When the rearranged hydroxylated (OH-terminated) hexagonal La2O3(0001) surface at an adsorbed HF coverage of 3.3 nm⁻² (A = 1.20 nm² per surface cell) is calculated with HSE06//r2SCAN+rVV10 (remark: a rebuilt layer, which a real surface needn't reach), the E_VBM − E_vac for the upper half of the slab is -5.76 eV and the conduction band minimum of the slab's upper half relative to vacuum is -0.93 eV.
We ran HSE06//r2SCAN+rVV10 on initially clean MgO(100) with 5.7 adsorbed HCl molecules per nm² (A = 1.41 nm² per surface cell) (remark: a rebuilt layer, which a real surface needn't reach) and found that its E_VBM − E_vac for the upper half of the slab is -8.23 eV and its conduction band minimum of the slab's upper half relative to vacuum is -2.51 eV.
When pristine rutile TiO2(110) after adsorption of 7.8 HCl/nm² (A = 1.15 nm² per surface cell) is calculated with HSE06//r2SCAN+rVV10 (remark: a rebuilt layer, which a real surface needn't reach; sensitive to the slab's thickness), the E_VBM − E_vac for the upper half of the slab is -8.82 eV and the conduction band minimum of the slab's upper half relative to vacuum is -6.03 eV.
We ran r2SCAN+rVV10 on a rearranged configuration of the OH-covered amorphous Al2O3 surface after exchange of 5.4 OH groups per nm² for F (A = 1.11 nm² per surface cell) (remark: a rebuilt layer, which a real surface needn't reach; one patch of a glass that a learned potential made) and found that its E_VBM − E_vac for the upper half of the slab is -7.43 eV and its conduction band minimum of the slab's upper half relative to vacuum is -2.28 eV.